m-HfO₂, Sr on the Hf site paired with Sn on the Hf site, charge -1, spin 1/2, about C1 symmetry, nucleus: Hf with 7 O at 1.98 to 2.33 Å, 2.19 Å from the atom with the most spin
functional: HSE
remark: this charge is never the stable one; the isotropic part lacks core polarization
principal ¹⁷⁷Hf hyperfine value (smallest in size): -21.8 MHz
principal ¹⁷⁷Hf hyperfine value (middle in size): -23.1 MHz
principal ¹⁷⁷Hf hyperfine value (largest in size): -24.9 MHz